Cr on Ga's site in β-Ga2O3 (C2/m) (octahedral Ga site, charge +1, 2 unpaired electrons) was studied in r²SCAN, where its distance from Cr to O (the nearest O) equals 1.86 Å, its stretching force constant between Cr and O (the nearest O) equals 8.2 eV/Å², its distance from Cr to O (the 2nd to 3rd nearest O) equals 1.88 Å, its stretching force constant between Cr and O (the 2nd to 3rd nearest O) equals 5.2 eV/Å², its distance from Cr to O (the 4th nearest O) equals 1.97 Å and its stretching force constant between Cr and O (the 4th nearest O) equals 3.9 eV/Å².